1. m-HfO₂, oxygen vacancy paired with hydrogen in an interstitial position (V_O–Hᵢ), charge -2, at a 4-fold site of O, C1 symmetry, local vibrational mode: the 3rd highest of 3: PBEsol at r2SCAN's lattice (remark: may lie within the host's longitudinal optical band) harmonic vibrational wavenumber 793 cm^-1
2. an isolated pair of neutral O and Zr atoms, lowest electronic state found, head-on collision, by centre-of-mass energy: scalar-relativistic Hartree-Fock (remark: not checked against measurements) minimum interatomic separation R_min in a collision at 1000 eV 0.4334 Å, minimum interatomic separation R_min in a collision at 3000 eV 0.282 Å
3. gaseous WBr2, name: tungsten dibromide: ωB97X-D3(BJ) W partial atomic charge (Hirshfeld) 0.33 e, Hirshfeld net atomic charge on each bromine -0.16 e, Hirshfeld atomic spin population of tungsten 3.74, Hirshfeld spin density on each bromine atom 0.13
4. amorphous SiO₂ with 4.1 OH per 100 Å² of surface, tetrakis(ethylmethylamido)hafnium adsorbed on a full inhibitor layer of acetic acid (bound by AcOH + OH* → C2H3O2* + H2O; 3.4 per nm²), 1.45 nm² surface unit cell, gas-phase pressure of 10 Pa: transition-state theory on HSE06-D3(BJ)//r2SCAN+rVV10 (remark: not checked against measurements; one patch of a glass that a learned potential made; the slab has a lower form; with estimated vibrations) log10 θ_mol,eq (fractional, non-reactive) at 250 °C -12.5
5. In-Ga-Zn oxide (amorphous, 10:1:1 metal atomic ratio), O atom (bonded to 3 In and 1 Zn; 2.90 Å from the defect) at interstitial H (charge +1; as a hydroxyl; nearest metals Zn at 2.2 Å, In at 2.6 Å, In at 2.7 Å, In at 2.8 Å and In at 2.9 Å): DFT-r2SCAN (remark: such values missed their lab check; a learned potential made the glass; the sign means little, as η is near 1) ¹⁷O QCC (C_Q) -0.86 MHz, quadrupolar asymmetry parameter ηQ 0.93
6. amorphous In-Zn oxide (In:Zn = 1:5), Zn atom (neighbours O at 1.95, 2.00, 2.02 and 2.02 Å; nearest metal Zn at 2.74 Å; 2.42 Å from the defect) at interstitial H (charge 0; as H on metal; nearest metals Zn at 1.7 Å, Zn at 1.7 Å, Zn at 2.4 Å, Zn at 2.7 Å and Zn at 2.8 Å): HSE06 on r2SCAN geometries (remark: a learned potential made the glass; this form is never the stable one in HSE06) s-orbital spin population in the atom's PAW sphere -0.002 electrons, p-orbital spin population in the atom's PAW sphere -0.002 electrons, d-orbital spin population in the atom's PAW sphere 0.001 electrons
7. near-interfacial V_O in a stack of nitrided SiO₂ on the polar basal planes of 4H-SiC, 2.3 Å inside amorphous SiO₂ from interface 2 between nitrided SiO₂ and the (0001̄) C face of 4H-SiC, 2-fold Si-coordinated site: HISS (remark: one site in one model; shallow levels aren't counted) trap charge state in equilibrium with EF at Ev of 4H-SiC 2 e, stable charge q for a Fermi energy at the 4H-SiC conduction-band edge 0.00 e
8. gas-phase dissociative ionization e⁻ + GaMe2(CH2Ph) → GaMe2⁺ + CH2Ph + 2 e⁻: ωB97M-V//ωB97X-D3(BJ) (remark: not checked against measurements) 0 K thermochemical limit for the reaction 8.62 eV
9. Cu (Fm-3m), B-S pair (interstitial B and S on Cu's site), 108-site supercell: DFT-r2SCAN (remark: not checked against measurements; the lone B has another site of nearly the same energy) E_bind for the most energetically favourable geometry found (positive if bound) 0.511 eV
10. Co (P6₃/mmc), freestanding 1.19 nm thick membrane with (0001) surface orientation, made, number of atomic layers N = 6: RPBE on rescaled PBEsol geometries (remark: a lower magnetic state may have been missed) N(EF) 0.892 states/(eV atom)
11. first transition state in the aqueous cleavage of the Hf-O bond of Hf(OH)3-OAl(OH)2(H2O) (a cluster model of doped or mixed HfO2) by H2O2 (keeping its O-O bond), 3 further explicit waters, etchant at 1 mol/L, a path on which the metal first binds the new group; at this point: Hf-O forms: ωB97M-V/SMD//B3LYP-D4 Hf-O WBO (bond to leaving group) 0.45, intrinsic atomic orbital partial charge on the central hafnium atom 1.83 e, leaving-oxygen IAO charge -0.87 e, Hf-O WBO (bond being formed) 0.03
12. gaseous W(CO)5(PH3), name: pentacarbonyl(phosphine)tungsten: ωB97M-V//ωB97X-D3(BJ) (remark: not checked against measurements; far from the other functionals) vertical ionization potential 7.73 eV, AIE 7.53 eV
13. Hf₀.₇₅Zr₀.₂₅O₂ (monoclinic, P21/c), cell and ions relaxed to zero stress, single Hf₂₄Zr₈O₆₄ SQS cell: DFT (LDA) (remark: not checked against measurements) mean high-frequency relative permittivity 5.06
14. Si(100)-(2×1) with every dimer capped by one OH and one H, the OH groups aligned on one side of the row, Zr atom (in C8H25N4Zr; bonded to 4 N, and to O of the surface) of reacted Zr(NMe2)4 (turned into C8H25N4Zr (with H from the slab, on O)), adsorbate coverage of 0.85 per nm²: PBEsol ΔSCF on r2SCAN+rVV10 geometries (remark: its lab check passed, but had no case like this; its calibration, in a metal, may not carry over; other products may be lower; less sure, as electrons probably drifted into a level that the hole pulls down; less sure for a transition metal in a compound) Zr 3d5/2 core-electron binding energy (CEBE) from the adsorbate-free substrate's vacuum level on a scale anchored to one measured line 184.76 eV
15. Si–H bond oxidation in SiH₃-H by aqueous H₂O₂, one-step oxidation pathway at c_etchant = 1 M, model with 3 additional explicit H₂O: ωB97M-V/SMD//B3LYP-D4 (remark: this method missed its lab check) Gibbs free energy barrier at 25 °C (largest rise from the reactants or any preceding minimum) 141.4 kJ/mol, log₁₀(k_TST/s⁻¹) per bond (25 °C, [etchant] = 1 M) -12.0, base-10 logarithm of the second-order rate constant per bond in L/(mol·s) from the Eyring equation at 25 °C and infinite dilution -12.0
16. aqueous species Zn(HS)(H₂O)₄⁺, distorted trigonal bipyramidal, singlet; ligand, in any protonation state: sulfide: B3LYP-D4/C-PCM with no outer waters highest harmonic vibrational frequency 3825 cm^-1